Within DD-PBE0 on HSE06 geometries, Ru on a lattice site in Ge-I (at the measured lattice, charge -1, spin 1/2, about C3v symmetry, nucleus: Ru with 4 Ge at 2.34 to 2.37 Å, part of the defect and with the most spin) (remark: not checked against measurements; sensitive to the k-mesh; rough, as it's sensitive to the k-mesh) is found to have a ¹⁰¹Ru quadrupole coupling constant C$_Q$ of -91.0 MHz.